First-principles data

fully strained Al0.25Ga0.75N epilayer on GaN(0001), Ga atom (bonded to 3 N at 1.86 to 1.87 Å; 2.4 Å from the defect's centre; 6.0 Å into the GaN from the interface at the Ga face (0001) of GaN) at an N vacancy (charge +3; 6.2 Å into the GaN from the interface at the N face (000-1) of GaN) in a stack by r2SCAN ΔSCF on HSE06 geometries (remark: atoms' shifts narrowly missed their lab check; one small model of the interface; the alloy is an ordered stand-in; a final state kept from drawing electrons into an empty level) → Ga 2p XPS peak shift towards higher binding energy from the mean peak position inside defect-free GaN 1.80 eV
palladium in Fm-3m, cubic, Ar at a vacancy trap site, vacancies in equilibrium, under 1 bar of Ar, if no compound forms by RPBE on rescaled r2SCAN geometries (remark: not checked against measurements; run without spin, though r2SCAN would give the crystal moments) → common logarithm of the equilibrium Ar-to-host atom ratio in solid solution at 100 °C -71.3, common logarithm of the equilibrium Ar-to-host atom ratio in solid solution at 400 °C -42.4, common logarithm of the equilibrium Ar-to-host atom ratio in solid solution at 800 °C -29.0
α-cristobalite SiO2(101) with 4.9 single silanols per nm², band of the Si-O stretch of OH bonded to Hf and Si (one mode per cell) at the reacting site after the step O-H* + HfCp(NMe2)3 → O-Hf(NMe2)3* + CpH, 1.6 nm² cell by r2SCAN+rVV10 (remark: not checked against measurements; the product may have lower forms) → IR intensity per cell with the field normal to the surface 98 km/mol
the product complex of the gas-phase abstraction Rh(cod)Cp + F → Rh(cyclo[CH2CH2CHCHCH2CHCHCH])Cp + HF, doublet; cod: 1,5-cyclooctadiene by ωB97X-D3(BJ) → S_rel (298 K, 1 bar, separated reactants as zero) -102.0 J/(mol K), Hirshfeld group charge Q of the atoms originating from the first reactant 0.23 e, spin density summed over the first reactant's atoms 1.00